Q: What does r2SCAN+rVV10 give for SiMe3(NHSiMe3) adsorbed on aminated monoclinic HfO2(001), with 3.8 bridging NH2 and 3.8 bridging OH per nm² (intact molecule, surface coverage 0.95 nm^-2) (remark: not checked against measurements; the surface is metastable, as it has a lower form)?
A: The ΔE_ads (negative means binding) is -0.94 eV.

Q: What does r2SCAN with semicore states give for an O atom (bonded to 4 Zn at 1.90 to 2.14 Å) in amorphous oxide with a metal composition of In:Ga:Zn = 2:1:3 (defect-free quenched configuration #5) (remark: such values missed their lab check; a learned potential made the glass)?
A: The NQCC C_Q for ¹⁷O is -2.75 MHz.

Q: What does RPBE ΔSCF on r2SCAN+rVV10 geometries give for a Mo atom (in ClMoO2; bonded to 2 O and Cl, and to 2 Cu of the surface) of the adsorbed product of the step MoO2Cl2 → MoO2Cl* + Cl* on bare (110)-oriented copper surface (adsorbed at an areal density of 0.93/nm²) (remark: its lab check passed, but had no case like this; not fully relaxed in its magnetic state; its calibration, in a metal, may not carry over; the product may have lower forms; less sure for a transition metal in a compound)?
A: The Mo 3d5/2 binding energy (referenced to the Fermi level, calibrated to one measured line) is 228.93 eV.

Q: What does r2SCAN+rVV10//rev-vdW-DF2 give for the reaction Si3H8* → SiH3SiH2* + SiH3* on Ni/Si-terminated NiSi(111) precovered with 1.9 Me-amd per nm² (1.54 nm² cell, Me-amd: N,N'-dimethylacetamidinate) (remark: the same calculation in rev-vdW-DF2 missed its lab check on clean surfaces' barriers; the layer rearranges into a higher form than its reference, and a lower one may exist; an adsorbed state may be short-lived; it may split as it lands; the search may have missed a lower arrangement of the layer; the barrier may be far too high, as the top wasn't joined to the reactant; no saddle, as the path falls straight to the products)?
A: The energy of the highest point on the proposed path relative to the adsorbed reactant is 0.51 eV.

Q: What does DFT-PBEsol give for Fe interstitial migration in bixbyite Y2O3 (path: the lowest for long-range travel, charge 0) (remark: a rival form or path lies close; the supercell may bias an open shell's anisotropy; not checked against measurements)?
A: The strain derivative of the migration barrier for biaxial strain in the (001) plane (tensile positive), minimum over orientations is -52 meV/%, the strain derivative of the migration barrier for biaxial strain in the (001) plane (tensile positive), maximum over orientations is 14 meV/%, the minimum strain derivative of the migration barrier over orientations, uniaxial stress along [110] (tensile strain positive) is -51 meV/% and the (∂E_m/∂ε)_max over orientations, uniaxial stress along [110], tension positive is 48 meV/%.

Q: What does DFT-r2SCAN give for the In-As pair (InGe–AsGe) in diamond-cubic Ge (#227) (experimental lattice constants, q = 0) (remark: such values missed their lab check; one k-point can split like atoms by about 0.3 eV)?
A: The initial-state Ge 2p core-level binding-energy shift relative to the perfect crystal, averaged over 3 atoms 3.1 Å from the defect center is 0.35 eV, the initial-state Ge 2p core-level binding-energy shift relative to the perfect crystal, averaged over 3 atoms 3.2 Å from the defect center is -0.43 eV, the initial-state Ge 2p core-level binding-energy shift relative to the perfect crystal, averaged over 2 atoms 4.2 Å from the defect center is 0.08 eV, the mean Ge 2p BE shift vs. defect-free bulk in the initial-state approximation (3 atoms 5.1 Å from the defect centre, lower-valued of 2 groups at this distance) is -0.08 eV and the germanium 2p initial-state chemical shift in binding energy, referenced to the perfect lattice and averaged over the 3 atoms in the higher-valued of 2 distinct sets lying 5.1 Å from the centre of the defect is 0.05 eV.

Q: What does PBEsol on HSE06 geometries give for an O vacancy with added H (charge +1; at the SiO2/HfO2 interface nearest the channel's upper face; nearest its centre are H at 0.0 Å, Si at 1.5 Å and O at 2.5 Å) in a stack of HfO2/SiO2 doped with La on (001)-oriented Si (remark: atoms' shifts narrowly missed their lab check; one small model of the interface; includes a wider rearrangement of the stack; atoms move off their sites)?
A: The initial-state O 1s binding energy shift due to the defect, for a single atom 3.2 Å from the defect centre is 0.09 eV, the initial-state Hf 4f core-level shift (CLS) in binding energy due to the defect for a single atom at 3.3 Å from its centre (lower in value of 2 inequivalent sites there) is 0.45 eV, the initial-state Hf 4f BE shift due to the defect for the atom with the higher of 2 distinct values 3.3 Å from its center is 0.54 eV, the initial-state La 3d binding energy shift due to the defect, for a single atom 3.3 Å from the defect centre is 0.04 eV, the initial-state O 1s core-level shift (CLS) in binding energy due to the defect for a single atom at 3.4 Å from its centre (lower in value of 2 inequivalent sites there) is 0.05 eV and the initial-state O 1s BE shift due to the defect for the atom with the higher of 2 distinct values 3.4 Å from its center is 0.22 eV.

Q: What does DFT-r2SCAN give for an O atom (bonded to 3 In; 2.91 Å from the defect) at an O vacancy with one H 2.2 Å away (charge -1; as H on metal; the missing O was bonded to 3 In and 1 Ga; the metals nearest to the vacant site are Ga at 1.6 Å, In at 2.2 Å, In at 2.5 Å, In at 2.5 Å and Ga at 3.4 Å) in amorphous oxide with a metal composition of In:Ga:Zn = 2:1:2 (remark: such values missed their lab check; a learned potential made the glass; it may ionize in a larger cell; metals trap two of the electrons, and in HSE06 such forms are almost never as stable as charge +1)?
A: The NQCC C_Q for ¹⁷O is 6.02 MHz and the asymmetry parameter of the nuclear quadrupole interaction is 0.14.